r²SCAN+rVV10 run on La4SnSiTe2 (space group P2/m, #10) finished: interband part of Im ε(ω) at a photon energy of 3 eV = 9.1, interband part of Im ε(ω) at a photon energy of 5 eV = 8.2
DFT (r2SCAN) run on Y5RuPd2 (space group Pbam) finished: interband part of Im ε(ω) at a photon energy of 0.5 eV = 73, interband part of Im ε(ω) at a photon energy of 0.75 eV = 45, interband part of Im ε(ω) at a photon energy of 1 eV = 34, interband part of Im ε(ω) at a photon energy of 1.25 eV = 28, interband part of Im ε(ω) at a photon energy of 1.5 eV = 22, interband part of Im ε(ω) at a photon energy of 2 eV = 14
DFT (r2SCAN) run on Ba3ZnAl4 (space group Pmmn, #59) finished: interband part of Im ε(ω) at a photon energy of 3 eV = 11, interband part of Im ε(ω) at a photon energy of 5 eV = 4.5
DFT (r2SCAN) run on LaPtAl11 (space group C2/m) finished: interband part of Im ε(ω) at a photon energy of 3 eV = 14, interband part of Im ε(ω) at a photon energy of 5 eV = 5.1
DFT (r2SCAN) run on IrPdGe2 (space group Pmc21, #26) finished: interband part of Im ε(ω) at a photon energy of 0.5 eV = 17, interband part of Im ε(ω) at a photon energy of 0.75 eV = 25, interband part of Im ε(ω) at a photon energy of 1 eV = 22, interband part of Im ε(ω) at a photon energy of 1.25 eV = 22, interband part of Im ε(ω) at a photon energy of 1.5 eV = 27, interband part of Im ε(ω) at a photon energy of 2 eV = 19
DFT (r2SCAN) run on ZrPd4In3 (space group P4/mmm, #123) finished: interband part of Im ε(ω) at a photon energy of 3 eV = 16, interband part of Im ε(ω) at a photon energy of 5 eV = 7.7
DFT (r2SCAN) run on LaRhAsF (space group P4/nmm, #129) finished: interband part of Im ε(ω) at a photon energy of 0.5 eV = 33, interband part of Im ε(ω) at a photon energy of 0.75 eV = 22, interband part of Im ε(ω) at a photon energy of 1 eV = 9.7, interband part of Im ε(ω) at a photon energy of 1.25 eV = 7.7, interband part of Im ε(ω) at a photon energy of 1.5 eV = 8.0, interband part of Im ε(ω) at a photon energy of 2 eV = 13
DFT (r2SCAN) run on Nb2Co (space group I4/mcm, #140) finished: interband part of Im ε(ω) at a photon energy of 0.5 eV = 119, interband part of Im ε(ω) at a photon energy of 0.75 eV = 75, interband part of Im ε(ω) at a photon energy of 1 eV = 56, interband part of Im ε(ω) at a photon energy of 1.25 eV = 48, interband part of Im ε(ω) at a photon energy of 1.5 eV = 47, interband part of Im ε(ω) at a photon energy of 2 eV = 32
DFT (r2SCAN) run on Sr2Rh4Ge3Sb (space group P-4m2, #115) finished: interband part of Im ε(ω) at a photon energy of 0.5 eV = 66, interband part of Im ε(ω) at a photon energy of 0.75 eV = 47, interband part of Im ε(ω) at a photon energy of 1 eV = 31, interband part of Im ε(ω) at a photon energy of 1.25 eV = 30, interband part of Im ε(ω) at a photon energy of 1.5 eV = 30, interband part of Im ε(ω) at a photon energy of 2 eV = 11
DFT (r2SCAN) run on NbPd2Ag (space group P4/mmm, #123) finished: interband part of Im ε(ω) at a photon energy of 0.5 eV = 79, interband part of Im ε(ω) at a photon energy of 0.75 eV = 44, interband part of Im ε(ω) at a photon energy of 1 eV = 30, interband part of Im ε(ω) at a photon energy of 1.25 eV = 29, interband part of Im ε(ω) at a photon energy of 1.5 eV = 27, interband part of Im ε(ω) at a photon energy of 2 eV = 17
DFT (r2SCAN) run on Zr2CuSb (space group P21/m, #11) finished: interband part of Im ε(ω) at a photon energy of 3 eV = 13, interband part of Im ε(ω) at a photon energy of 5 eV = 10
DFT (r2SCAN) run on Cr3AlB4 (space group Pmmm) finished: interband part of Im ε(ω) at a photon energy of 3 eV = 13, interband part of Im ε(ω) at a photon energy of 5 eV = 10
DFT (r2SCAN) run on V2RuIr5 (space group Amm2, #38) finished: interband part of Im ε(ω) at a photon energy of 0.5 eV = 70, interband part of Im ε(ω) at a photon energy of 0.75 eV = 48, interband part of Im ε(ω) at a photon energy of 1 eV = 35, interband part of Im ε(ω) at a photon energy of 1.25 eV = 45, interband part of Im ε(ω) at a photon energy of 1.5 eV = 46, interband part of Im ε(ω) at a photon energy of 2 eV = 49
r²SCAN+rVV10 run on Y5BiTe5 (space group C2/m, #12) finished: interband part of Im ε(ω) at a photon energy of 0.5 eV = 12, interband part of Im ε(ω) at a photon energy of 0.75 eV = 7.8, interband part of Im ε(ω) at a photon energy of 1 eV = 2.7, interband part of Im ε(ω) at a photon energy of 1.25 eV = 1.3, interband part of Im ε(ω) at a photon energy of 1.5 eV = 0.88, interband part of Im ε(ω) at a photon energy of 2 eV = 3.0
DFT (r2SCAN) run on Y2AgZn16 (space group R3m, #160) finished: interband part of Im ε(ω) at a photon energy of 0.5 eV = 129, interband part of Im ε(ω) at a photon energy of 0.75 eV = 64, interband part of Im ε(ω) at a photon energy of 1 eV = 38, interband part of Im ε(ω) at a photon energy of 1.25 eV = 29, interband part of Im ε(ω) at a photon energy of 1.5 eV = 27, interband part of Im ε(ω) at a photon energy of 2 eV = 24
DFT (r2SCAN) run on MgPdSn3 (space group C2/m, #12) finished: interband part of Im ε(ω) at a photon energy of 0.5 eV = 104, interband part of Im ε(ω) at a photon energy of 0.75 eV = 68, interband part of Im ε(ω) at a photon energy of 1 eV = 52, interband part of Im ε(ω) at a photon energy of 1.25 eV = 44, interband part of Im ε(ω) at a photon energy of 1.5 eV = 39, interband part of Im ε(ω) at a photon energy of 2 eV = 31